At the HSE06 ΔSCF on r²SCAN+rVV10 geometries level, a C atom (bonded to N and Al of the surface) of reacted CF2 (split into C (on Al and N) and 2 × F (on Al)) on AlN (0001) face with adsorbed fluorine (F/top-layer Al atomic ratio = 0.75) (surface concentration Γ = 1.00 nm⁻²) (remark: not checked against measurements; the slab has an unscreened polarization field; other products may be lower; less sure, as electrons probably drifted into a level that the hole pulls down) shows a C 1s binding energy shift relative to C bonded to 2 F in gas-phase CF2 of -5.32 eV. According to r²SCAN+rVV10, P42/nmc tetragonal ZrO2, Tb on 18.8% of cation sites, compensating O vacancies on 4.69% of O sites (0 GPa, Zr26Tb6O61 quasirandom supercell, single configuration) (remark: not checked against measurements; nearer to cubic than to tetragonal; 4f levels left out) has a calculated E_g (counting any defect levels) of 4.26 eV. According to rev-vdW-DF2, Si3H8(ads) → SiH3SiH2SiH2(ads) + H(ads) on Mo3Si(110) (Si termination, O precoverage 17.0 nm⁻²) (slab cell with a surface area of 1.35 nm²) (remark: the layer has a lower arrangement that the search missed; the surface itself rearranges; counts from the reactant's rearranged layer; the top may be too high, as its layer is in a higher form than the reactant's; the search may have missed a lower arrangement of the layer; may include a further rebuilding of the surface; a lower path, on which other bonds change too, may exist) has a Si–H distance in the transition state, breaking bond of 1.98 Å, a rigid-slab imaginary frequency at the first-order saddle point, given as a positive number of 28 cm^-1, a transition-state net Bader charge of the adsorbate of 0.03 e and a zero-point energy contribution to the forward activation barrier of -0.08 eV. According to r²SCAN with half a core hole, an O atom (neighbours Zn at 1.94 Å (which has 4 O), In at 2.06 Å (5 O), In at 2.10 Å (6 O)) in amorphous In-Zn-O with In:Zn = 1:2 (defect-free, melt-quenched sample 2, broadened by 1 eV, energy scale aligned to the experimental peak of ZnO) (remark: such values missed their lab check; a learned potential made the glass) has a leading-edge position of the O K-edge XAS at σ_abs = 0.25 Mb of 531.38 eV, an absorption-weighted mean photon energy ⟨E⟩ at the O K edge from 528 to 548 eV of 538.40 eV, a position of the 1st of 2 absorption peaks at the O K edge of 533.1 eV and an O K-edge absorption peak energy (2nd of 2 peaks) of 538.6 eV. According to r2SCAN, the Li_Al defect in Ni2Al3 (space group P-3m1) (most stable of the symmetry-inequivalent sites, chemical-potential limits from the pure elements or the onset of spontaneous vacancies, other compounds neglected) (remark: not checked against measurements) has a Li impurity formation energy in the Ni-rich limit, referenced to bulk Li of 0.44 eV and a Li impurity formation energy in the Al-rich limit, referenced to bulk Li of 1.50 eV. According to HSE06 on r²SCAN geometries, an O atom (bonded to 1 In and 3 Zn; 3.84 Å from the defect) (the higher in coupling of 2 such) at an O vacancy (charge +2; the missing O was bonded to 4 Zn; nearest metals Zn at 2.2 Å, Zn at 2.4 Å, Zn at 2.5 Å, Zn at 2.8 Å and Zn at 3.5 Å) in amorphous In-Zn-O with In:Zn = 1:3 (remark: such values missed their lab check; a learned potential made the glass; the sign means little, as η is near 1) has a ¹⁷O NMR quadrupolar coupling parameter C_Q of -2.48 MHz. According to PBEsol, wurtzite AlN with 12.5% B and 12.5% Gd on the cation sublattice (stress-free, single Al36B6Gd6N48 special quasirandom structure, collective polarization reversal through the hexagonal-BN-like intermediate) (remark: the same calculation in r2SCAN+rVV10 missed its lab check; real films switch at far lower fields) has an intrinsic coercive field from the maximum slope of the switching path, forward of 52.9 MV/cm and an intrinsic coercive field from the maximum slope of the switching path, backward of 47.0 MV/cm. At the HSE06 level, the Ir_Ge defect in diamond-cubic germanium (space group Fd-3m) (most stable configuration of each charge state) (remark: the spin is unsure) shows a P_min (q = -1, E_F at VBM), lowest principal value of the elastic dipole tensor P_ij (P > 0 for expansion) of -7.3 eV, a middle of the three eigenvalues of the elastic dipole P, charge state q = -1, Fermi level pinned at the VBM, P > 0 for expansion of -5.9 eV and a largest principal value of the elastic dipole tensor in charge state -1 with the Fermi level at the VBM (positive for lattice expansion) of 8.1 eV. According to HSE06, the C_N–C_B center in cubic boron nitride (most stable configuration of each charge state) (remark: not checked against measurements) has a P_min (q = +1, E_F at VBM), lowest principal value of the elastic dipole tensor P_ij (P > 0 for expansion) of -1.7 eV, a middle of the three eigenvalues of the elastic dipole P, charge state q = +1, Fermi level pinned at the VBM, P > 0 for expansion of 2.9 eV and a largest principal value of the elastic dipole tensor in charge state +1 with the Fermi level at the VBM (positive for lattice expansion) of 3.7 eV. According to r2SCAN, an O atom (bonded to 2 Ga and 1 Zn; 2.95 Å from the defect) at interstitial H (charge -1; as H on metal; nearest metals Ga at 1.6 Å, Zn at 1.8 Å, Zn at 3.0 Å, Ga at 3.4 Å and Ga at 3.4 Å) in amorphous Ga-Zn-O with Ga:Zn = 2:1 (remark: not checked against measurements; a learned potential made the glass; usually not the lowest form at this charge; without the cell's charged background, about 0.2 eV higher per unit of positive charge; with the core hole its sign may differ) has an initial-state ΔBE(O 1s) vs. the O mean in the defect-free film of -0.55 eV and an initial-state chemical shift of the O 1s XPS binding energy from the same atom's defect-free value of -0.11 eV. At the PBEsol level, the band of the O-H stretch of OH bonded to three La (the higher in wavenumber of 2 such; one mode per cell) at the reacting site before the step O-H* + O-HfCl3* → (O)2HfCl2* + HCl (earlier: HfCl4 binds at O-H and loses Cl as HCl) on hydroxylated h-La2O3(0001) (10.0 OH nm⁻²) (1.2 nm² per periodic cell) (remark: not checked against measurements; one of several forms of this termination; rough, from few k-points) shows an integrated IR absorption intensity per cell, summed over both in-plane polarisations of 0.0 km/mol. According to r2SCAN, an O atom (bonded to 3 Ga at 1.86 to 1.89 Å) in amorphous In-Ga-O with In:Ga = 1:2 (no defects, quench #4) (remark: such values missed their lab check; a learned potential made the glass) has a ¹⁷O NMR quadrupolar coupling parameter C_Q of 7.08 MHz and an electric-field-gradient (EFG) asymmetry η of 0.34.